Crystal	Space group	Method	Average imaginary part of the interband relative permittivity (800–2500 nm)
orthorhombic ZrNiRhIr	#47	DFT-r2SCAN	36